Calculated properties

We ran r2SCAN+rVV10 with HSE06 band edges on chromium on the indium site in InAsS4 in I-4 (remark: further charges may be stable) and found that its ε(−/3−) − E_v is 2.89 eV and its E_c − ε(−/3−) is 0.05 eV.
When the (1 0 -1) facet of BiAlS3 in P21/c (outermost layer S, subsurface S and S) is calculated with r2SCAN+rVV10, the outward relaxation of surface S atoms relative to the slab center is 0.11 angstrom.